Simulation summary

| Crystal | Symmetry | Case | Theory | Remark | VBM depth below vacuum [eV] |
|---|---|---|---|---|---|
| CaAs2 | P21/m | (010) surface, 5.7 Å film | SCAN | - | 3.8 |
| rhombohedral NaNdSe₂(11-20) slab | R-3m | 6.3 Å film | GGA-PBEsol | - | 4.0 |
| α-cristobalite GeO₂(100) slab | - | 10.0 Å film | HSE | - | 9.5 |
| orthorhombic SrCrMn₂F₈(010) slab | Cmmm | 11.1 Å film | DFT-LDA | not the ground state | 4.1 |